First-principles data

Crystal & Symmetry & Functional & Result \\
\hline
HgTi(AsO$_{4}$)$_{2}$ & C2/m & r2SCAN meta-GGA & quadrupole coupling size (As) 14.8 MHz; highest NQR line (As) 7.84 MHz \\
NaBr·2H$_{2}$O & P2$_{1}$/c & r²SCAN+rVV10 & quadrupole coupling size (Br) 21.7 MHz; highest NQR line (Br) 11.1 MHz \\
NaTcH$_{2}$Cl$_{8}$ & C2/m & r²SCAN+rVV10 & quadrupole coupling size (Tc) 18.2 MHz; highest NQR line (Tc) 3.01 MHz; field gradient Vzz (H) 2.28 ×10²¹ V/m²; field gradient's asymmetry (H) 0.02; quadrupole coupling size (H) 0.158 MHz; highest NQR line (H) 0.119 MHz \\
Zr2TiZnC & P4/mmm & r2SCAN meta-GGA & quadrupole coupling size (Ti) 84.1 MHz; highest NQR line (Ti) 18.0 MHz; field gradient Vzz (Zn) -1.61 ×10²¹ V/m²; field gradient's asymmetry (Zn) 0.00; quadrupole coupling size (Zn) 4.76 MHz; highest NQR line (Zn) 1.43 MHz \\